Within optB88-vdW//rev-vdW-DF2, F adatom on Ir(111) precovered with 3.9 C atoms per nm² (surface cell area 1.03 nm²) (remark: the same calculation in rev-vdW-DF2 missed its lab check on clean surfaces; the search may have missed a lower arrangement of the layer) is found to have a surface binding energy of the adsorbate, Eb (negative if bound) of -3.56 eV and an E_ads − E_ads(clean surface), positive if weaker of 0.05 eV.